Formula  Space group  Case  Method  Remark  Result
WMoO2S2  P-6m2  under -1% of biaxial strain in the (0001) plane (on the ordered crystal's own axes)  DFT-PBEsol  -  density of states within about 0.4 eV of the Fermi level 0.136 states/eV per atom
NbWSe2Te2  P3m1, no. 156  -  vdW-DF  -  density of states within about 0.4 eV of the Fermi level 0.446 states/eV per atom
Si4GeSn3  R3m, no. 160  neutral tin-on-silicon antisite defect (Sn_Si) (next to 4 Si), 32-atom host supercell  RPBE  -  density of states within about 0.4 eV of the Fermi level 0.130 states/eV per atom
Ti2TaAlC2  P6_3/mmc, no. 194  magnesium on the titanium site (Mg_Ti), 8.33% Mg substitution  DFT (LDA)  -  density of states within about 0.4 eV of the Fermi level 0.349 states/eV per atom
hexagonal hafnium diboride  -  selenium on the boron site (Se_B), 1 out of 16  DFT-PBE  -  density of states within about 0.4 eV of the Fermi level 0.243 states/eV per atom
MoFe2Al  I4/mmm  neutral Al-on-Mo antisite, 32-atom cell  DFT-PBEsol  -  density of states within about 0.4 eV of the Fermi level 0.685 states/eV per atom; net spin moment of the cell 0.004 μB; largest spin moment on one atom 0.759 μB
Nb2CN  Imm2, no. 44  -  DFT (r2SCAN)  -  density of states within about 0.4 eV of the Fermi level 0.477 states/eV per atom
Ru2CoNiAl4  R-3m, no. 166  manganese on the ruthenium site (Mn_Ru), 1 out of 8  DFT-PBEsol  -  density of states within about 0.4 eV of the Fermi level 0.349 states/eV per atom
spinel LiTi2O4  Fd-3m, no. 227  -  DFT-PBEsol  -  density of states within about 0.4 eV of the Fermi level 0.351 states/eV per atom
NbW2CN2  P3m1  neutral W vacancy (next to 3 C and 3 N), 24-atom cell  MS2  -  density of states within about 0.4 eV of the Fermi level 0.301 states/eV per atom
AgZn2  P6_3/mmc, no. 194  gallium on the zinc site (Ga_Zn) (6-fold site), 4.17% Ga substitution  DFT (LDA)  doubtful: the k-mesh, or the interpolation on it, may be too coarse  density of states within about 0.4 eV of the Fermi level 0.191 states/eV per atom
ZrTaSnSe4S2  -  two-dimensional structure  DFT (LDA)  -  density of states within about 0.4 eV of the Fermi level 0.286 states/eV per atom